First-principles data

Cl2 on hydroxylated hexagonal La2O3(0001) at 10.0 OH nm⁻², adsorbed without dissociation, 0.83/nm²; rev-vdW-DF2//r2SCAN+rVV10 (remark: not checked against measurements; one of several forms of this termination; the surface is metastable, as it has a lower form; at best metastable, as a reacted form is lower in r2SCAN+rVV10; a bond of the surface opens); E_slab+ads − E_slab − E_ads,free: -0.86 eV
HF/α-quartz SiO2(0001) (9.7 F nm⁻²), adsorbed without dissociation, 0.70/nm²; CCSD(T)-corrected RPA+rSE//r2SCAN+rVV10 (remark: not checked against measurements); E_slab+ads − E_slab − E_ads,free: -0.24 eV